Simulation summary

[r2SCAN shifted to the HSE06 gap] Ca7CrN6 (Pbcn): long-wavelength refractive index = 2.47, high-frequency dielectric constant ε∞ = 6.10, n at 589 nm = 3.02, long-wavelength Δn = 0.075, refractive-index anisotropy at 589 nm = 0.866, photon energy at which the direct absorption coefficient reaches 1 μm⁻¹ = 1.92 eV
[r2SCAN+rVV10 shifted to the HSE06 gap] HoPaSe4 (C2/m): long-wavelength refractive index = 2.59, high-frequency dielectric constant ε∞ = 6.70, n at 589 nm = 2.91, long-wavelength Δn = 0.363, refractive-index anisotropy at 589 nm = 0.556, photon energy at which the direct absorption coefficient reaches 1 μm⁻¹ = 2.24 eV
[r2SCAN+rVV10 shifted to the HSE06 gap] Rb2YPuSe4 (P2/m): long-wavelength refractive index = 2.23, high-frequency dielectric constant ε∞ = 4.99, n at 589 nm = 2.40, long-wavelength Δn = 0.169, refractive-index anisotropy at 589 nm = 0.284, photon energy at which the direct absorption coefficient reaches 1 μm⁻¹ = 2.23 eV
[r2SCAN shifted to the HSE06 gap] Na4Dy3PuS8 (R-3m): long-wavelength refractive index = 2.17, high-frequency dielectric constant ε∞ = 4.71, n at 589 nm = 2.27, long-wavelength Δn = 0.147, refractive-index anisotropy at 589 nm = 0.198, photon energy at which the direct absorption coefficient reaches 1 μm⁻¹ = 2.64 eV
[r2SCAN shifted to the HSE06 gap] Li3Eu2NbN4 (C2/c): long-wavelength refractive index = 2.62, high-frequency dielectric constant ε∞ = 6.88, n at 589 nm = 3.24, long-wavelength Δn = 0.085, refractive-index anisotropy at 589 nm = 0.282, photon energy at which the direct absorption coefficient reaches 1 μm⁻¹ = 1.80 eV
[r2SCAN+rVV10 shifted to the HSE06 gap] C2H8N2S2Zn2 (Pbca): long-wavelength refractive index = 1.92, high-frequency dielectric constant ε∞ = 3.69, n at 589 nm = 1.97, long-wavelength Δn = 0.063, refractive-index anisotropy at 589 nm = 0.072, Abbe no. = 28
[r2SCAN shifted to the HSE06 gap] K3Li2Ba3Al4O2(BO3)6F (P-62c): long-wavelength refractive index = 1.57, high-frequency dielectric constant ε∞ = 2.48, n at 589 nm = 1.59, long-wavelength Δn = 0.035, refractive-index anisotropy at 589 nm = 0.036, Abbe no. = 67
[r2SCAN+rVV10 shifted to the HSE06 gap] MnH2C6O4S (C2/c): long-wavelength refractive index = 1.81, high-frequency dielectric constant ε∞ = 3.29, n at 589 nm = 1.86, long-wavelength Δn = 0.393, refractive-index anisotropy at 589 nm = 0.443, Abbe no. = 22
[r2SCAN+U shifted to the HSE06 gap] BaYCuCoO5 (P4mm): long-wavelength refractive index = 2.37, high-frequency dielectric constant ε∞ = 5.60, n at 589 nm = 2.66, long-wavelength Δn = 0.183, refractive-index anisotropy at 589 nm = 0.400, photon energy at which the direct absorption coefficient reaches 1 μm⁻¹ = 2.66 eV
[r2SCAN shifted to the HSE06 gap] Mg4P6N12Te (I-43m): long-wavelength refractive index = 1.96, high-frequency dielectric constant ε∞ = 3.84, n at 589 nm = 2.00, Abbe no. = 39, photon energy at which the direct absorption coefficient reaches 1 μm⁻¹ = 6.14 eV, calculated absorption onset relative to the band gap = 0.05 eV
[r2SCAN+rVV10 shifted to the HSE06 gap] BaCaMgP2 (Cmc21): long-wavelength refractive index = 2.73, high-frequency dielectric constant ε∞ = 7.47, n at 589 nm = 3.18, long-wavelength Δn = 0.058, refractive-index anisotropy at 589 nm = 0.114, photon energy at which the direct absorption coefficient reaches 1 μm⁻¹ = 2.01 eV
[r2SCAN shifted to the HSE06 gap] CsRbMoO4 (P21/m): long-wavelength refractive index = 1.75, high-frequency dielectric constant ε∞ = 3.07, n at 589 nm = 1.78, long-wavelength Δn = 0.025, refractive-index anisotropy at 589 nm = 0.027, Abbe no. = 37
[r2SCAN shifted to the HSE06 gap] EuAsO2Br (P21/m): long-wavelength refractive index = 2.01, high-frequency dielectric constant ε∞ = 4.03, n at 589 nm = 2.16, long-wavelength Δn = 0.147, refractive-index anisotropy at 589 nm = 0.213, photon energy at which the direct absorption coefficient reaches 1 μm⁻¹ = 2.45 eV
[r2SCAN shifted to the HSE06 gap] Na4InIr3S8 (R-3m): long-wavelength refractive index = 2.67, high-frequency dielectric constant ε∞ = 7.11, n at 589 nm = 2.90, long-wavelength Δn = 0.390, refractive-index anisotropy at 589 nm = 0.482, photon energy at which the direct absorption coefficient reaches 1 μm⁻¹ = 2.47 eV
[r2SCAN+rVV10 shifted to the HSE06 gap] AlB12H12 (P-1): long-wavelength refractive index = 1.98, high-frequency dielectric constant ε∞ = 3.90, n at 589 nm = 2.17, long-wavelength Δn = 0.130, refractive-index anisotropy at 589 nm = 0.386, photon energy at which the direct absorption coefficient reaches 1 μm⁻¹ = 2.12 eV
[r2SCAN+rVV10 shifted to the HSE06 gap] Sr2CaBi2 (P-3m1): long-wavelength refractive index = 3.23, high-frequency dielectric constant ε∞ = 10.4, n at 589 nm = 3.85, long-wavelength Δn = 0.019, refractive-index anisotropy at 589 nm = 0.064, photon energy at which the direct absorption coefficient reaches 1 μm⁻¹ = 1.19 eV
[r2SCAN+rVV10 shifted to the HSE06 gap] Sc2S2BrCl (Pmm2): long-wavelength refractive index = 2.26, high-frequency dielectric constant ε∞ = 5.12, n at 589 nm = 2.40, long-wavelength Δn = 0.188, refractive-index anisotropy at 589 nm = 0.265, Abbe no. = 12
[r2SCAN+rVV10 shifted to the HSE06 gap] K2CdSeS (P21/m): long-wavelength refractive index = 2.05, high-frequency dielectric constant ε∞ = 4.21, n at 589 nm = 2.18, long-wavelength Δn = 0.087, refractive-index anisotropy at 589 nm = 0.141, photon energy at which the direct absorption coefficient reaches 1 μm⁻¹ = 2.54 eV
[r2SCAN shifted to the HSE06 gap] Th2Ta2O9 (C2221): long-wavelength refractive index = 2.15, high-frequency dielectric constant ε∞ = 4.63, n at 589 nm = 2.20, long-wavelength Δn = 0.040, refractive-index anisotropy at 589 nm = 0.042, Abbe no. = 34
[r2SCAN+U shifted to the HSE06 gap] NaFe2Mo3O12 (P-1): long-wavelength refractive index = 2.11, high-frequency dielectric constant ε∞ = 4.45, n at 589 nm = 2.05, long-wavelength Δn = 0.102, refractive-index anisotropy at 589 nm = 0.270, photon energy at which the direct absorption coefficient reaches 1 μm⁻¹ = 1.16 eV
[r2SCAN shifted to the HSE06 gap] ScAmO3 (Pnma): long-wavelength refractive index = 2.15, high-frequency dielectric constant ε∞ = 4.60, n at 589 nm = 2.24, long-wavelength Δn = 0.073, refractive-index anisotropy at 589 nm = 0.115, Abbe no. = 11
[r2SCAN shifted to the HSE06 gap] Ba2YNpO6 (C2/m): long-wavelength refractive index = 1.97, high-frequency dielectric constant ε∞ = 3.87, n at 589 nm = 2.00, long-wavelength Δn = 0.016, refractive-index anisotropy at 589 nm = 0.018, Abbe no. = 38
[r2SCAN+rVV10 shifted to the HSE06 gap] AgPaSe3 (C2/m): long-wavelength refractive index = 2.99, high-frequency dielectric constant ε∞ = 8.94, n at 589 nm = 3.72, long-wavelength Δn = 0.169, refractive-index anisotropy at 589 nm = 0.324, photon energy at which the direct absorption coefficient reaches 1 μm⁻¹ = 1.79 eV
[r2SCAN+rVV10 shifted to the HSE06 gap] C8H20AlN3 (P-1): long-wavelength refractive index = 1.62, high-frequency dielectric constant ε∞ = 2.61, n at 589 nm = 1.63, long-wavelength Δn = 0.010, refractive-index anisotropy at 589 nm = 0.012, Abbe no. = 55
[r2SCAN+rVV10 shifted to the HSE06 gap] YSbI6 (C2): long-wavelength refractive index = 2.40, high-frequency dielectric constant ε∞ = 5.78, n at 589 nm = 2.64, long-wavelength Δn = 0.064, refractive-index anisotropy at 589 nm = 0.104, Abbe no. = 6.9
[r2SCAN shifted to the HSE06 gap] tetragonal Er2Ge2O7: long-wavelength refractive index = 1.82, high-frequency dielectric constant ε∞ = 3.29, n at 589 nm = 1.84, long-wavelength Δn = 0.019, refractive-index anisotropy at 589 nm = 0.019, Abbe no. = 54; vs experiment: Er2Ge2O7 (β): refractive index = 1.938
[r2SCAN shifted to the HSE06 gap] K3La3PuO8 (R-3m): long-wavelength refractive index = 1.79, high-frequency dielectric constant ε∞ = 3.19, n at 589 nm = 1.82, long-wavelength Δn = 0.133, refractive-index anisotropy at 589 nm = 0.146, Abbe no. = 38
[r2SCAN+rVV10 shifted to the HSE06 gap] C11H12Cl2 (P-1): long-wavelength refractive index = 1.66, high-frequency dielectric constant ε∞ = 2.77, n at 589 nm = 1.68, long-wavelength Δn = 0.053, refractive-index anisotropy at 589 nm = 0.057, Abbe no. = 53
[r2SCAN shifted to the HSE06 gap] La3EuO4Cl4 (Pmm2): long-wavelength refractive index = 1.93, high-frequency dielectric constant ε∞ = 3.74, n at 589 nm = 1.99, long-wavelength Δn = 0.074, refractive-index anisotropy at 589 nm = 0.118, photon energy at which the direct absorption coefficient reaches 1 μm⁻¹ = 2.75 eV
[r2SCAN shifted to the HSE06 gap + spin-orbit coupling] KUTaO6 (Imma): long-wavelength refractive index = 1.95, high-frequency dielectric constant ε∞ = 3.81, n at 589 nm = 2.01, long-wavelength Δn = 0.024, refractive-index anisotropy at 589 nm = 0.027, Abbe no. = 21
[r2SCAN shifted to the HSE06 gap] Ag5O2(PO4)2 (P-1): long-wavelength refractive index = 2.94, high-frequency dielectric constant ε∞ = 8.65, n at 589 nm = 2.39, long-wavelength Δn = 1.730, refractive-index anisotropy at 589 nm = 1.714, photon energy at which the direct absorption coefficient reaches 1 μm⁻¹ = 1.52 eV
[r2SCAN shifted to the HSE06 gap] Ba3WO5Br2 (Cmcm): long-wavelength refractive index = 1.87, high-frequency dielectric constant ε∞ = 3.51, n at 589 nm = 1.91, long-wavelength Δn = 0.031, refractive-index anisotropy at 589 nm = 0.036, Abbe no. = 38